Simulation summary

GeSe2 in non-crystalline form, one HF molecule, at one cell's bottleneck, centred 2.61 Å from the nearest atom of the undisturbed glass, closest contact H to Se 2.14 Å by r²SCAN+rVV10 (remark: not checked against measurements; a learned potential made the glass) => Ea for permeation (highest transition state on the easiest route through the glass vs. the free gas) -0.02 eV, diffusion barrier (highest point on the lowest-barrier path through the glass, relative to the lowest-energy site) 0.43 eV, ΔE_ZPE for the barrier to permeation 0.05 eV
amorphous La2Si2O7, one He atom, at one cell's bottleneck, in a ring of 2 La, 2 Si and 4 O atoms, centred 1.91 Å from the nearest atom of the undisturbed glass, closest contact He to O 2.24 Å by r²SCAN+rVV10 (remark: not checked against measurements; a learned potential made the glass) => Ea for permeation (highest transition state on the easiest route through the glass vs. the free gas) 0.97 eV, diffusion barrier (highest point on the lowest-barrier path through the glass, relative to the lowest-energy site) 0.92 eV, ΔE_ZPE for the barrier to permeation 0.07 eV
CH2-bridged OSG (SiCOH) with CH2 at 25% of the bridging sites (modeled as Si32C16O48H32), one H2 molecule, at one cell's bottleneck, in a ring of 8 Si, 2 C and 6 O atoms, centred 2.17 Å from the nearest atom of the undisturbed glass, closest contact H to H 2.06 Å by PBE0-D3(BJ) on r²SCAN+rVV10 geometries (remark: not checked against measurements; the glass is a bond-switching model) => Ea for permeation (highest transition state on the easiest route through the glass vs. the free gas) 0.29 eV, diffusion barrier (highest point on the lowest-barrier path through the glass, relative to the lowest-energy site) 0.45 eV
SiN:H (Si-rich, amorphous, H content 13 at.%, model Si52N56H16), one NH3 molecule, at one cell's bottleneck, centred 1.74 Å from the nearest atom of the undisturbed glass, closest contact H to N 1.57 Å by r²SCAN on r²SCAN+rVV10 geometries (remark: not checked against measurements; the glass is a bond-switching model; for the intact gas, which may also react with the glass; the gas reacts beyond the saddle; a lower path may be missing) => Ea for permeation (highest transition state on the easiest route through the glass vs. the free gas) 4.69 eV, diffusion barrier (highest point on the lowest-barrier path through the glass, relative to the lowest-energy site) 4.96 eV
In2O3 in non-crystalline form, one H2 molecule, at one cell's bottleneck, in a ring of 4 In and 4 O atoms, centred 1.74 Å from the nearest atom of the undisturbed glass, closest contact H to O 1.67 Å by r²SCAN+rVV10 (remark: not checked against measurements; a learned potential made the glass; bonds of the glass change; for the intact gas, which may also react with the glass) => Ea for permeation (highest transition state on the easiest route through the glass vs. the free gas) 2.04 eV, diffusion barrier (highest point on the lowest-barrier path through the glass, relative to the lowest-energy site) 2.13 eV, ΔE_ZPE for the barrier to permeation 0.16 eV
CaMgSi2O6 in non-crystalline form, one Ar atom by r²SCAN on r²SCAN+rVV10 geometries (remark: not checked against measurements; a learned potential made the glass; in some cells a lower path may be missing, or the top is approximate, as no saddle converged) => median permeation barrier over 5 cells (highest point on the lowest-barrier path through the glass, relative to the free gas) 2.66 eV, median diffusion activation energy ED (5 cells, maximum along the most favourable pathway through the glass, measured from the most stable site) 2.61 eV
TiSi2O6 in non-crystalline form, one NO molecule, at one cell's bottleneck, in a ring of 3 Ti, 4 Si and 7 O atoms, centred 1.97 Å from the nearest atom of the undisturbed glass, closest contact N to O 2.40 Å by r²SCAN+rVV10 (remark: not checked against measurements; a learned potential made the glass; the search can miss sites where the gas takes an electron or reacts) => Ea for permeation (highest transition state on the easiest route through the glass vs. the free gas) 0.53 eV, diffusion barrier (highest point on the lowest-barrier path through the glass, relative to the lowest-energy site) 0.98 eV, ΔE_ZPE for the barrier to permeation 0.05 eV
Al2O3 in non-crystalline form, one triplet O2 molecule, at one cell's bottleneck, centred 1.63 Å from the nearest atom of the undisturbed glass, closest contact O to Al 2.02 Å by r²SCAN on r²SCAN+rVV10 geometries (remark: not checked against measurements; a learned potential made the glass; bonds of the glass change; the search can miss sites where the gas takes an electron or reacts; for the intact gas, which may also react with the glass; what the saddle joins is unconfirmed; the gas is partly an ion, which semilocal DFT favours; some of the gas's spin passes to the glass; the barrier is only a lower bound for its path; a lower path may be missing; the top is approximate, as no saddle converged) => Ea for permeation (highest transition state on the easiest route through the glass vs. the free gas) 4.64 eV, diffusion barrier (highest point on the lowest-barrier path through the glass, relative to the lowest-energy site) 3.94 eV
TiO2 in non-crystalline form, one N2 molecule by rev-vdW-DF2 on r²SCAN+rVV10 geometries (remark: not checked against measurements; a learned potential made the glass; in some cells the gas only turns or shifts at the saddle, or the barrier is only a lower bound for its path, or a lower path may be missing, or one of the path's saddles is unconfirmed, so the barrier may be too low) => median permeation barrier over 5 cells (highest point on the lowest-barrier path through the glass, relative to the free gas) 3.92 eV, median diffusion activation energy ED (5 cells, maximum along the most favourable pathway through the glass, measured from the most stable site) 2.79 eV
LaAlO3 in non-crystalline form, one H2 molecule, at one cell's bottleneck, centred 1.73 Å from the nearest atom of the undisturbed glass, closest contact H to O 1.53 Å by rev-vdW-DF2 on r²SCAN+rVV10 geometries (remark: not checked against measurements; a learned potential made the glass; bonds of the glass change; for the intact gas, which may also react with the glass; the gas reacts beyond the saddle) => Ea for permeation (highest transition state on the easiest route through the glass vs. the free gas) 1.39 eV, diffusion barrier (highest point on the lowest-barrier path through the glass, relative to the lowest-energy site) 1.23 eV
GeS2 in non-crystalline form, one Cl2 molecule by rev-vdW-DF2 on r²SCAN+rVV10 geometries (remark: not checked against measurements; a learned potential made the glass; for the intact gas, which may also react with the glass; in some cells the gas reacts beyond the saddle, or the barrier is only a lower bound for its path, or one of the path's saddles is unconfirmed, so the barrier may be too low) => median permeation barrier over 5 cells (highest point on the lowest-barrier path through the glass, relative to the free gas) 0.55 eV, median diffusion activation energy ED (5 cells, maximum along the most favourable pathway through the glass, measured from the most stable site) 1.31 eV
Hf2Si2O5N2 in non-crystalline form, one N2 molecule, at one cell's bottleneck, in a ring of 1 Hf, 5 Si, 4 N and 2 O atoms, centred 2.15 Å from the nearest atom of the undisturbed glass, closest contact N to O 2.32 Å by r²SCAN on r²SCAN+rVV10 geometries (remark: not checked against measurements; a learned potential made the glass; for the intact gas, which may also react with the glass) => Ea for permeation (highest transition state on the easiest route through the glass vs. the free gas) 2.85 eV, diffusion barrier (highest point on the lowest-barrier path through the glass, relative to the lowest-energy site) 2.25 eV
borosilicate glass with four B to 15 Si (modelled as Si30B8O72), one H2O molecule, at one cell's bottleneck, in a ring of 6 Si, 4 B and 10 O atoms, centred 1.55 Å from the nearest atom of the undisturbed glass, closest contact H to O 1.86 Å by rev-vdW-DF2 on r²SCAN+rVV10 geometries (remark: not checked against measurements; the glass is a bond-switching model; a lower path may be missing) => Ea for permeation (highest transition state on the easiest route through the glass vs. the free gas) 0.29 eV, diffusion barrier (highest point on the lowest-barrier path through the glass, relative to the lowest-energy site) 1.08 eV
Sc2O3 in non-crystalline form, one Ne atom, at one cell's bottleneck, centred 2.14 Å from the nearest atom of the undisturbed glass, closest contact Ne to Sc 2.31 Å by r²SCAN on r²SCAN+rVV10 geometries (remark: not checked against measurements; a learned potential made the glass; bonds of the glass change; the gas only turns or shifts at the saddle) => Ea for permeation (highest transition state on the easiest route through the glass vs. the free gas) 2.72 eV, diffusion barrier (highest point on the lowest-barrier path through the glass, relative to the lowest-energy site) 1.50 eV
MgSiO3 in non-crystalline form, one N2 molecule, at one cell's bottleneck, centred 1.22 Å from the nearest atom of the undisturbed glass, closest contact N to Mg 2.15 Å by r²SCAN on r²SCAN+rVV10 geometries (remark: not checked against measurements; a learned potential made the glass; bonds of the glass change; counted from a lower form of the glass) => Ea for permeation (highest transition state on the easiest route through the glass vs. the free gas) 3.22 eV, diffusion barrier (highest point on the lowest-barrier path through the glass, relative to the lowest-energy site) 3.21 eV
InGaZnO4 in non-crystalline form, one Ne atom, at one cell's bottleneck, in a ring of 1 Ga, 1 In, 2 Zn and 4 O atoms, centred 1.48 Å from the nearest atom of the undisturbed glass, closest contact Ne to O 2.21 Å by rev-vdW-DF2 on r²SCAN+rVV10 geometries (remark: not checked against measurements; a learned potential made the glass; bonds of the glass change) => Ea for permeation (highest transition state on the easiest route through the glass vs. the free gas) 2.61 eV, diffusion barrier (highest point on the lowest-barrier path through the glass, relative to the lowest-energy site) 2.39 eV